Cs₄HgAs₂ (R3̄m)
functional: r2SCAN+rVV10
formation energy relative to the convex hull: 0.0 meV atom⁻¹
cohesive energy: 2.00 eV/atom
mass density: 4.52 g/cm³
formation enthalpy with spin-orbit coupling: -0.591 eV/atom

ZrTiRh₄Zn₂ (P4/mmm)
functional: r²SCAN
B0: 201 GPa

Y₃ScCu₄ (P4/mmm)
functional: r²SCAN
remark: metallic, and in good metals electrons carry most of the heat
Pugh's ductility index (B/G): 2.04
longitudinal sound velocity vL: 4.69 km s⁻¹
speed of sound (transverse waves): 2.55 km s⁻¹
average acoustic velocity: 2.85 km s⁻¹
characteristic Debye temperature Θ: 313 K
minimal lattice thermal conductivity (k_min): 0.74 W/mK

VWIrPt (Pmmm)
functional: r²SCAN
mean atoms-in-molecules (AIM) charge on V: 1.18 e
mean atoms-in-molecules (AIM) charge on W: 0.80 e
mean atoms-in-molecules (AIM) charge on Ir: -0.92 e
mean atoms-in-molecules (AIM) charge on Pt: -1.05 e

Rb₂LiYAt₆ (Fm3̄m)
functional: r2SCAN+rVV10
mean atoms-in-molecules (AIM) charge on Rb: 0.87 e
mean atoms-in-molecules (AIM) charge on Li: 0.90 e
mean atoms-in-molecules (AIM) charge on Y: 1.89 e
mean atoms-in-molecules (AIM) charge on At: -0.76 e

ZnRhSnS4 (Imma), 119Sn Mössbauer spectrum
functional: r²SCAN
Sn quadrupole splitting: 0.53 mm/s
Vzz at the Sn nucleus: -6.39 ×10²¹ V/m²
quadrupole asymmetry parameter for tin: 0.01

C₄H₇CuNO₅ (P2₁/c)
functional: r2SCAN+rVV10
Js: 0.072 T

HfCuSi (I4/mmm)
functional: r²SCAN
imaginary part of the interband dielectric function at 0.5 eV: 33
imaginary part of the interband dielectric function at 0.75 eV: 22
imaginary part of the interband dielectric function at 1 eV: 16
imaginary part of the interband dielectric function at 1.25 eV: 13
imaginary part of the interband dielectric function at 1.5 eV: 12
imaginary part of the interband dielectric function at 2 eV: 18

Ag₂CdGaF₈ (P2/m)
functional: HSE06
calculated smallest valence-to-conduction band separation at the same k-point: 0.97 eV

Pu₂Si₂O₇ (C2/m)
functional: HSE06
calculated VBM–CBM gap: 3.42 eV

La3Pd4In2 (C2/m)
functional: r²SCAN
ΔEf: -0.83 eV/atom

AuGeTe (Pmn2₁)
functional: r2SCAN+rVV10
volume-specific absorption cross-section σ_abs/V of a small sphere in H₂O (400–700 nm): 12 μm²/μm³
volume-specific absorption cross-section σ_abs/V of a small sphere in H₂O (700–1350 nm): 4.8 μm²/μm³

ZnSc4Se3 (Cmmm)
functional: r²SCAN
plasma energy: 2.78 eV
r.m.s. Fermi speed: 4.34 ×10⁵ m/s
ρλ: 28.8 ×10⁻¹⁶ Ω m²
min. plasma freq.: 2.46 eV
maximum plasma energy ħω_p: 2.96 eV
ρ0λ along the best axis: 26.5 ×10⁻¹⁶ Ω m²

Mg₃Ru₂ZnSn₃ (P6̄2m)
functional: HSE06
calculated VBM–CBM gap: 0.00 eV

La₄PdS₇ (C2/m)
functional: r²SCAN
density of electronic states at εF: 0.13 per eV per atom

SbTe (P-3m1)
functional: HSE06
calculated VBM–CBM gap: 0.00 eV